r²SCAN+rVV10//rev-vdW-DF2 predicts that the reaction Ru(C6H6)(chd)* → Ru(chd)* + C6H6* on Ru(0001) precovered with 7.5 H per nm² (1.59 nm² cell, chd: 1,3-cyclohexadiene) (remark: the same calculation in rev-vdW-DF2 missed its lab check on clean surfaces' barriers; the path may rise further; any barrier to entering the layer is left out; only an estimate, as no saddle converged) has an ETS relative to the gas-phase reactant of -0.97 eV.
optB88-vdW//rev-vdW-DF2 gives NH3* dissociation to NH2* + H* on CH2CHCH2/Mo(110) with 1.8 CH2CHCH2 species/nm² (1.12 nm² of surface per periodic cell) (remark: the same calculation in rev-vdW-DF2 missed its lab check on clean surfaces' barriers; any barrier to entering the layer is left out) an ETS relative to the gas-phase reactant of -0.25 eV.